r2SCAN meta-GGA gives BaIr4S8 in C2/m, monoclinic an electron mass (along b) of 1.6 m_e, an electron mass (at 15° from c) of 2.0 m_e and an electron mass (at 15° from the normal to the bc plane) of 3.0 m_e. r2SCAN meta-GGA gives BaTaF7 in P21/c, monoclinic an electron mass (along a) of 15 m_e. r2SCAN+rVV10 gives tellurium dioxide in Pnma, orthorhombic an electron mass (along b) of 0.28 m_e, an electron mass (along a) of 0.38 m_e and an electron mass (along c) of 1.1 m_e. r2SCAN+rVV10 predicts that LuBr3 in R-3 has an electron mass (in the ab plane) of 1.1 m_e and an electron mass (along c) of 23 m_e. r2SCAN+U predicts that KMnGa2(PO4)3·2H2O in C2/c, monoclinic has an electron mass (at 15° from the normal to the ab plane) of 0.45 m_e, an electron mass (along b) of 0.47 m_e and an electron mass (at 15° from a) of 0.52 m_e. r2SCAN+U gives VSiO(PO4)2 in P4/ncc, tetragonal an electron mass (along c) of 2.1 m_e. r2SCAN+rVV10 predicts that C15H16Cl2N2Pd in P-1, triclinic has an electron mass (at 5° from b) of 4.7 m_e and an electron mass (at 26° from a) of 31 m_e. r2SCAN meta-GGA gives Bi3Zn2Ta3O14 in R-3m, rhombohedral an electron mass (in the ab plane) of 0.74 m_e and an electron mass (along c) of 0.33 m_e. r2SCAN meta-GGA gives Sr5CaO6 in C2/m, monoclinic an electron mass (at 34° from the normal to the bc plane) of 0.52 m_e, an electron mass (along b) of 0.53 m_e and an electron mass (at 34° from c) of 0.56 m_e. r2SCAN+rVV10 gives silicon diselenide in I4/mcm, tetragonal an electron mass (in the ab plane) of 0.53 m_e and an electron mass (along c) of 0.72 m_e. r2SCAN+U predicts that Na2NiV2O4F6·2H2O in P21/c, monoclinic has an electron mass (along c) of 4.2 m_e, an electron mass (along a) of 9.9 m_e and an electron mass (along b) of 19 m_e. r2SCAN+rVV10 predicts that C6H9Cl3O3 in P21, monoclinic has an electron mass (along b) of 2.6 m_e and an electron mass (along a) of 9.0 m_e.